Calculated properties

* F out-diffusion at the stepped Mo(321) surface, least strongly bound atom of the F adlayer (10.8 nm⁻², 6 per cell), from its lowest-energy site within 2.15 Å below the surface to its lowest-energy adsorption site, other adatoms remaining on the surface: RPBE + harmonic transition-state theory on rescaled rev-vdW-DF2 geometries and vibrations (remark: not checked against measurements; a lower route may have been missed) log10 of the rate constant in s⁻¹ (200 °C) 9.8, log10 of the rate constant in s⁻¹ (300 °C) 10.3, log10 of the rate constant in s⁻¹ (400 °C) 10.7
* gas-phase addition W((CH3)3CN)2(N(CH3)2)2 + H2 → WH((CH3)3CNH)((CH3)3CN)(N(CH3)2)2: ωB97M-V//ωB97X-D3(BJ) (remark: not checked against measurements) activation enthalpy at 298 K (from separated reactants, singlet path) 151.7 kJ/mol
* gas-phase oxidative addition Rh(EtCp) + SiHCl3 → RhH(SiCl3)(EtCp): ωB97X-D3(BJ) Hirshfeld charge on the Rh in the first reactant 0.23 e, Si-H distance (reacting bond in the second reactant) 1.47 Å, Si-H Mayer bond order (reacting bond in the second reactant) 0.94, Hirshfeld charge on the Si in the second reactant 0.35 e
* vanadium disilicide (space group P6_222), one O atom captured by the V monovacancy, O neighboring 3 Si, incl. V vacancy formation, μ_O from H2O with H2 as product, μ_V from pure V: r²SCAN (remark: not checked against measurements) solution energy (without zero-point energy) 4.13 eV, solution energy (with zero-point energy) 3.91 eV
* SiMe4 adsorbed on bare InP(110), coverage 0.68 per nm², intact: HSE06-D3//r2SCAN+rVV10 (remark: the same calculation in r2SCAN+rVV10 missed its lab check) adsorption energy (negative if bound) -0.68 eV
* amorphous ternary oxide containing indium and zinc in a mole ratio of 2 to 1, In atom (bonded to 5 O; to 6 O without the defect; 2.45 Å from the defect) at an O vacancy (charge 0; the missing O was bonded to 3 In and 1 Zn; nearest metals In at 2.0 Å, In at 2.1 Å, In at 2.5 Å, Zn at 2.8 Å and In at 3.0 Å): LAK on r2SCAN geometries (remark: such values missed their lab check, which had only other elements; a learned potential made the glass; it may ionize in a larger cell) quadrupole coupling C_Q of ¹¹⁵In 164 MHz
* vapor-phase oxidative addition (OA) step Ru(CH2CHCH2)2 + H2O → RuH(CH2CHCH2)2(OH): CCSD(T)//ωB97X-D3(BJ) (remark: the same calculation in ωB97M-V missed its lab check on activation energies; its basis overbinds saddles with such heavy atoms, so the barrier is probably too low) activation enthalpy at 298 K (from separated reactants, singlet path) 23.8 kJ/mol
* additional Ar atom in a-Ru50Ta50, in one cell, at the highest saddle of the easiest endless path, with nearby atoms Ta 2.51, Ta 2.60, Ru 2.66, Ta 2.80, Ru 2.93, Ta 3.19 Å away: r²SCAN (remark: a learned potential made the glass) Bader charge of Ar -0.26 e, rough partial volume of Ar 23.2 Å³, largest displacement of a host atom (one of Ta) 1.91 Å
* amorphous ternary oxide containing indium and gallium in a mole ratio of 3 to 1, O atom (bonded to 3 In and 1 Ga; 3.50 Å from the defect) at an O vacancy (charge 0; the missing O was bonded to 3 In; nearest metals In at 1.6 Å, In at 2.2 Å, In at 2.6 Å, In at 2.8 Å and Ga at 3.0 Å): r²SCAN (remark: such values missed their lab check; a learned potential made the glass) quadrupole coupling C_Q of ¹⁷O 2.01 MHz, field-gradient asymmetry η 0.77
* magnesium aluminate spinel (space group Fd-3m), S atom occupying an O lattice site: HSE (remark: a further charge may be stable) highest stable charge 4 e, lowest stable charge 0.00 e
* gas-phase reaction Nb(CH3O)5 + HCl → Nb(CH3O)4Cl + CH3OH: r2SCAN-D4//ωB97X-D3(BJ) (remark: the same calculation in ωB97M-V missed its lab check on activation energies) activation enthalpy at 298 K (from separated reactants, singlet path) -32.7 kJ/mol
* a bilayer of GaSe-type Ga2SSe (Se-Ga-Ga-S from the bottom) on ZrS2 in AbC BccB stacking, sites lettered from the bottom, anions in capitals, strained to a common lattice: r2SCAN+rVV10 (remark: not checked against measurements) energy relative to AbC AbbA stacking 11.44 meV per unit cell, interlayer spacing between the facing atomic planes 3.221 Å, electrostatic potential step (vacuum above minus below) -162.7 mV, interlayer shear mode of rigid layers 13.4 cm-1, interlayer breathing mode of rigid layers 32.5 cm-1, electron transfer from the lower layer to the upper -1.64 ×10¹² cm⁻²
* polar orthorhombic (Pca21) ZrO2 with Y on 3.12% of the cation sites and V on 3.12% of the cation sites, stress-free, one quasi-random Zr30YVO64 cell, uniform polarization reversal with the polar and spacer layers swapping roles: DFT-LDA (remark: the same calculation in r2SCAN+rVV10 missed its lab check; real films switch at far lower fields) intrinsic coercive field from the path's steepest slope (forward) 7.8 MV/cm, intrinsic coercive field from the path's steepest slope (backward) 8.2 MV/cm
* hexafluoroacetylacetone (enol) adsorbed on Si(111), with one CH3 on each top Si atom, coverage 0.87 × 10¹⁴ cm⁻², molecular state: r2SCAN+rVV10 deformation energy of the surface 0.00 eV, deformation energy of the adsorbate 0.02 eV, interaction energy of the deformed adsorbate and surface -0.51 eV, nonlocal dispersion term of the adsorption energy -0.35 eV
* (Nd, H) co-doped anatase TiO2 (1 Nd_Ti + 1 H_i in 16 f.u.), lowest-energy ordering sampled, stress-free Pm structure: r2SCAN+rVV10 (remark: not checked against measurements; 4f levels left out) share of O in the valence band edge 0.96, share of Ti in the conduction band edge 0.96
* a stack of WSe2, MoSe2 and WSe2 (bottom to top) in AbA BcB CbC stacking, sites lettered from the bottom, anions in capitals, strained to a common lattice: rev-vdW-DF2 (remark: not checked against measurements; sensitive to the choice of valence shells) interlayer binding energy (per interface) 22.83 meV/Å²
* Ti–N bond cleavage in TiF3-NH2 (a cluster model of an oxidized titanium nitride surface) by HF in aqueous solution, 3 extra explicit H2O, [etchant] = 1 M, incoming ligand coordinates to the metal first: DLPNO-CCSD(T)/CBS//B3LYP-D4 plus ωB97M-V/SMD solvation (remark: this method missed its lab check; includes the metal's uptake of water; the metal may hold too few waters) Gibbs energy of the reactant complex relative to the separated reactants (25 °C) -95.5 kJ/mol, Gibbs energy of the first transition state relative to the separated reactants (Ti-F forms and H transfer, 25 °C) -64.2 kJ/mol, Gibbs energy of the intermediate relative to the separated reactants (with the bond whole and a new group other than water on the metal, 25 °C) -135.1 kJ/mol, Gibbs energy of the second transition state relative to the separated reactants (Ti-N breaks, 25 °C) -66.0 kJ/mol, Gibbs energy of the product complex relative to the separated reactants (25 °C) -141.7 kJ/mol
* tantalum hemicarbide (space group P-3m1), Cd atom occupying a Ta lattice site: r²SCAN (remark: not checked against measurements) solution energy (against bulk Cd and bulk Ta) 3.72 eV
* amorphous ternary oxide containing indium and gallium in a mole ratio of 2 to 1, O atom (bonded to 2 In and 1 Ga; 2.66 Å from the defect) at interstitial H (charge -1; as H on metal; nearest metals In at 1.9 Å, In at 1.9 Å, Ga at 2.6 Å, In at 3.2 Å and Ga at 3.3 Å): HSE06 on r2SCAN geometries (remark: such values missed their lab check; a learned potential made the glass; usually not the lowest form at this charge; includes a lasting rearrangement of the glass) quadrupole coupling C_Q of ¹⁷O 5.78 MHz
* amorphous In-Ga-Zn oxide (In:Ga:Zn = 1:3:6), In atom (neighbours O at 2.02, 2.11, 2.19 and 2.22 Å; H at 1.86 Å; nearest metal Zn at 2.85 Å; 1.86 Å from the defect) at an O vacancy holding one H (charge 0; as H on metal; the missing O was bonded to 1 In, 1 Ga and 1 Zn; nearest metals Ga at 2.1 Å, Zn at 2.2 Å, In at 2.2 Å, Zn at 3.3 Å and Zn at 3.5 Å): HSE06 on r2SCAN geometries (remark: not checked against measurements; a learned potential made the glass; it may ionize in a larger cell; this method's Ga and In couplings were 30 to 70% too small in two measured radicals; the isotropic part lacks core polarization; this form is never the stable one in HSE06) isotropic ¹¹⁵In hyperfine coupling 189 MHz, principal ¹¹⁵In hyperfine value (smallest in size) 181 MHz, principal ¹¹⁵In hyperfine value (middle in size) 182 MHz, principal ¹¹⁵In hyperfine value (largest in size) 206 MHz
* β-Si3N4(0001) with 6.0 NH2 and 6.0 NH per nm², reaction N-H* + N-Si(NH2)3* → (N)2Si(NH2)2* + NH3 (condensation; following N-H* + SiCl4 → N-SiCl3* + HCl and then N-SiCl3* + NH3 → N-SiCl2(NH2)* + HCl and then N-SiCl2(NH2)* + NH3 → N-SiCl(NH2)2* + HCl and then N-SiCl(NH2)2* + NH3 → N-Si(NH2)3* + HCl; the grafted Si is bonded to one NH of the surface), 1.50 nm² cell: rev-vdW-DF2//r2SCAN+rVV10 (remark: not checked against measurements) reaction energy (to the separated products) 0.54 eV
* the aqueous cleavage of the Si-N bond of SiF-NH at a corner of the cage Si4(NH)6, whose other corners bear H (a cluster model of silicon nitride) by F⁻, 3 further explicit waters, etchant at 1 mol/L, associative path: ωB97M-V/SMD//B3LYP-D4 (remark: this method missed its lab check) Gibbs energy of the third intermediate relative to the separated reactants (adduct, 25 °C) 39.2 kJ/mol
* the transition state of the gas-phase protolysis SnCl2 + CH3SH → Sn(CH3S)Cl + HCl, singlet path: ωB97X-D3(BJ) magnitude of the imaginary frequency 201 cm-1, total Hirshfeld charge on the first reactant's atoms 0.01 e
* α-cristobalite SiO2(101) with a single-silanol density of 4.9 nm⁻², band of the Si-O stretch of OH bonded to Si (mixed with the motion of the slab's own bonds; the higher in wavenumber of 2 such; 2 modes per cell) at the reacting site after the step O-Ru(C5H5)* + HCOOH → O-Ru(O2CH)* + CpH (earlier: RuCp2 binds at O-H and loses Cp as CpH), computational cell 1.6 nm² in area: rev-vdW-DF2 (remark: such values missed their lab check in r2SCAN+rVV10; the product may have lower forms) harmonic wavenumber (intensity-weighted mean) 951 cm-1